First-principles data

Within r2SCAN, rhombohedral TlCd2NpO6 in R3 is found to have a splitting of the top two valence bands of 0.68 eV.